formula, space group, system, theory, remark, result, measured
Ca₅CdO₆ (calcium cadmium oxide), "C2/m, no. 12", temperature: 300, r²SCAN, -, lattice thermal conductivity along c at 300 K by the Boltzmann equation in r2SCAN 8.94 W/(m K), -
CuPt-ordered GaAs₀.₅P₀.₅, -, -, DD-r2SCANH with spin-orbit coupling, -, theoretical band gap 1.84 eV, "GaAs0.5P0.5 (alloy, F-43m): band gap 2.05 eV"
Cu2ZnSiTe4, I-4, "temperature: 600, bands: hse06, carriers: electrons, doping: 19", strained cells' stresses (r2SCAN), -, "longitudinal modulus, as AMSET was given it 94 GPa", -
Zr2Se2S, Fddd, -, "r2SCAN+rVV10, with independent particles", -, film's extinction coefficient k at 365 nm 1.03; film's refractive index n at 365 nm 2.58, -
SrAu₃Ga₄ intermetallic, "P4/mmm, no. 123", (111) face, r²SCAN, -, work function 4.00 eV, -
HfVSi, P4/nmm, -, "Ziman's formula (on r2SCAN's electron-phonon coupling, with PBEsol's spin-orbit correction)", -, "rise of the phonon-limited resistivity with temperature at 300 K in r2SCAN, with any correction for spin-orbit coupling 0.402 % per K", -
AgHg₂InTe₄ (silver mercury indium telluride), "I4̄2m, no. 121", "temperature: 300, mass of: Hg, mass: 112.4", "Boltzmann equation in r2SCAN, with Hg's mass set to 112.4", -, "mean width of the phonons, as a share of their frequency, at 300 K by the Boltzmann equation in r2SCAN, with one element's mass changed 6.90 %; share of the lattice thermal conductivity that is tunnelling between modes at 300 K by the Boltzmann equation in r2SCAN, with one element's mass changed 10.00 %; share of the heat-carrying phonons' scattering that is by four-phonon collisions at 300 K by the Boltzmann equation in r2SCAN, with one element's mass changed 37.0 %; free path beyond which half of the heat is carried at 300 K by the Boltzmann equation in r2SCAN, with one element's mass changed 54.5 nm", -
Hf₂CoCuGe₂ (hafnium cobalt copper germanide), "P3m1, no. 156", -, r²SCAN, "only rough, in a semimetal", ratio of the second-greatest to the greatest of the three principal plasma energies 1, -
Zn₂P₂S₆ (zinc phosphorus trisulfide), "C2/m, no. 12", -, TASK, -, theoretical excess of the least direct gap over the band gap in TASK 0.09 eV, -
Na₂Cu₅Si₄O₁₄, "P1̄, no. 2", -, Boltzmann equation in r2SCAN+U, without scattering by spins, ratio of the lattice thermal conductivity in r2SCAN+U at 300 K in the best direction to that in the worst 3.9; lattice thermal conductivity in r2SCAN+U at 300 K in the worst direction 1.87 W/(m K); mean lattice thermal conductivity at 300 K by the Boltzmann equation in r2SCAN+U 5.30 W/(m K), -
U₃Co₂Si₇ (uranium cobalt silicide), "Cmmm, no. 65", -, r²SCAN, -, density 8.69 g/cm³; energy above competing phases -2 meV/atom; cohesive energy 5.38 eV/atom; states at Fermi level 0.52 per eV per atom, -
CuC2S2O6F6, P-1, -, r2SCAN+U+rVV10, -, shear modulus 12 GPa; Young's modulus 31 GPa, -